Simulation summary

With rVV10, we obtain for silicon ditelluride (space group Ibam) a lowest Γ-point phonon frequency excluding acoustic modes (imaginary reported as negative) of 46.49 cm⁻¹.
Calculations on MgCd3STe3 (space group Amm2) with PBEsol yield a hole effective mass mh* harmonically averaged over directions of 0.210 m0, a GH of 13.88 GPa, an E_VRH of 37.63 GPa, a Hill-averaged Poisson ratio of 0.355 and a longitudinal acoustic velocity (polycrystalline average) of 3.467 km/s.
Calculations on NbAu (space group P4/mmm) with PBEsol yield a V/N of 17 Å3/atom.
With PBEsol, we obtain for BeMg2ZnSeTe3 (space group Amm2) a lowest Γ-point phonon frequency excluding acoustic modes (imaginary reported as negative) of 44.46 cm⁻¹.
With r2SCAN, we obtain for ZrPtSn (space group F-43m) (-3% uniaxial strain along [001]) a calculated bandgap of 1.0 eV.
Calculations on YCo2P2 (space group I4/mmm) ((100) plane strained biaxially by -1.6%) with r2SCAN yield a V/N of 13 Å3/atom.
With LDA, we obtain for cesium (space group R-3m) a mean density of states in a window of roughly ±0.2 eV centred on EF of 1.278 states/eV per atom and an average band velocity magnitude at EF of 5.042 10⁵ m/s.
Calculations on ordered Mg0.25Zn0.75O (space group P-4m2) with vdW-DF2 yield a V/N of 13 Å3/atom.
Calculations on AgCdAsS4 (space group I-4) with HSE06 yield a calculated minimum direct band gap of 2.589 eV.
Calculations on BaSrPCl (space group R3m) with SG4 yield a V/N of 32 Å3/atom.
Calculations on Zr3NbGa2N2 (space group P3m1) with PBEsol yield a mean density of states in a window of roughly ±0.2 eV centred on EF of 0.456 states/eV per atom, a GH of 92.91 GPa, an E_VRH of 234.5 GPa, an elastic constant C11 of 274.8 GPa, an elastic constant C12 of 93.95 GPa and an elastic constant C13 of 121.4 GPa.
Calculations on Sr2PdCu (space group R3m) (-1% biaxial strain in the (11-20) plane) with r2SCAN (remark: without LO-TO splitting) yield a highest Γ-point phonon frequency of 195 cm⁻¹.
With r2SCAN, we obtain for Ge3As4 (space group P-43m) a V/N of 23 Å3/atom.
With HSE06, we obtain for InGa3AlSb5 (space group R3m) (+1% biaxial strain in the (0001) plane) a calculated minimum direct band gap of 0.389 eV.
With r2SCAN+D3(BJ), we obtain for 1T-HfS2 (space group P-3m1) a V/N of 22 Å3/atom.
With PBEsol+SOC, we obtain for In2Al3As3Bi2 (space group Imm2) a mean density of states in a window of roughly ±0.2 eV centred on EF of 0.025 states/eV per atom.
With PBEsol, we obtain for CaMn2NAs (space group Cmcm) (remark: not the ground state) an incompressibility of 150 GPa.
With PBEsol, we obtain for ordered In0.25Ga0.5Al0.25P (space group P-42m) a static dielectric constant of 13.
Calculations on CsKGa2S4 (space group I422) with r2SCAN-L yield a formation energy of -1.1 eV atom⁻¹.
With HSEsol, we obtain for ScRhCuAu (space group Pmmm) (with the lattice vectors of ScRhPtAu) a calculated bandgap of 0.0 eV.
With PBEsol, we obtain for Y4ZnAl (space group P4/mmm) a formation energy of -0.2 eV atom⁻¹.
With LDA, we obtain for MgPtO3 (space group Cmcm) a V/N of 10 Å3/atom.
With r2SCAN, we obtain for ordered K0.5Rb0.5BrF (space group I4mm) a highest Gamma-point phonon wavenumber of the calculated cell of 296.3 cm⁻¹.
Calculations on CsRbThPbS4 (space group P2/m) with r2SCAN (remark: without LO-TO splitting) yield a highest Γ-point phonon frequency of 289 cm⁻¹.